Computed values

mixed-valence perovskite CsAuI3
functional: r²SCAN and r²SCAN+rVV10
highest polar longitudinal frequency: 193 cm-1

K2SnCl6 (P21/c)
functional: r²SCAN and r²SCAN+rVV10
highest polar longitudinal frequency: 334 cm-1